First-principles data

Q: What does rVV10 give for substitutional As on the Se site (site 3 of 4) in Ga₈SSe₄Te₃ in P1 (1 in 8)?
A: The a is 3.966 angstrom, the lattice parameter b is 6.876 angstrom, the c-axis lattice parameter is 16.48 angstrom, the average distance from the impurity site to the 3 nearest atoms is 2.457 angstrom and the ΔV_atom/V_atom is -0.938 %.

Task: estimate the r²SCAN result for substitutional Se on the S site (site 2 of 3) in Ba₂S₈Sn₃ in C2/m (1 in 16).
Answer: a 15.09 angstrom, lattice parameter b 7.743 angstrom, c-axis lattice parameter 6.597 angstrom, average distance from the impurity site to the 2 nearest atoms 2.670 angstrom and ΔV_atom/V_atom 0.706 %

Q: What does r²SCAN give for CsKMgPb in P21/m?
A: The a is 7.135 angstrom, the lattice parameter b is 6.664 angstrom and the c-axis lattice parameter is 7.759 angstrom.

Task: estimate the r²SCAN result for GeSe₆Sn₅ in C2/m.
Answer: a 7.305 angstrom, lattice parameter b 12.63 angstrom and c-axis lattice parameter 7.294 angstrom

Q: What does r²SCAN give for AsCa₂GaGe in P2₁/m?
A: The a is 7.362 angstrom, the lattice parameter b is 4.141 angstrom, the c-axis lattice parameter is 8.931 angstrom, the density is 3.801 g/cm^3, the average nearest-neighbor distance is 2.595 angstrom and the cell angle beta (conventional cell) is 107.4 °.

Task: estimate the GGA-PBEsol result for CrTiZrN3 in I4mm.
Answer: a 3.070 angstrom and c-axis lattice parameter 12.83 angstrom

Q: What does r²SCAN give for Cd₄FeOSe₄ in I-4?
A: The a is 9.179 angstrom, the c-axis lattice parameter is 5.861 angstrom, the density is 5.632 g/cm^3, the average nearest-neighbor distance is 2.328 angstrom and the mean nearest-neighbour (NN) distance of selenium for a coordination number of 4 is 2.609 angstrom.

Task: estimate the GGA-PBEsol result for substitutional Sb on the Te site in Pb₂SeTe in Pmn2₁ (1 in 8).
Answer: a 4.442 angstrom, lattice parameter b 12.57 angstrom, c-axis lattice parameter 4.410 angstrom, average distance from the impurity site to the 6 nearest atoms 3.109 angstrom and ΔV_atom/V_atom -0.795 %

Q: What does r²SCAN give for Hf substituting for Sc in YScO3 in Pnma (1 in 8)?
A: The a is 5.736 angstrom, the lattice parameter b is 7.898 angstrom, the c-axis lattice parameter is 5.443 angstrom, the average distance from the impurity site to the 6 nearest atoms is 2.086 angstrom and the ΔV_atom/V_atom is 0.669 %.

Q: What does HSE give for Ca₂O₃V in C2/m?
A: The a is 5.665 angstrom, the lattice parameter b is 3.297 angstrom and the c-axis lattice parameter is 7.877 angstrom.

Task: estimate the r²SCAN result for substitutional Tl on the In site (site 2 of 2) in AlIn₃Y₁₂ in P4/mmm (1 in 6).
Answer: a 4.841 angstrom, c-axis lattice parameter 19.39 angstrom, average distance from the impurity site to the 12 nearest atoms 3.446 angstrom and ΔV_atom/V_atom -0.015 %

Q: What does r²SCAN give for substitutional Cu on the Fe site in CFeY₂Zn in P4/mmm (1 in 6)?
A: The a is 4.974 angstrom, the c-axis lattice parameter is 3.638 angstrom, the average distance from the impurity site to the 2 nearest atoms is 1.878 angstrom and the ΔV_atom/V_atom is 0.826 %.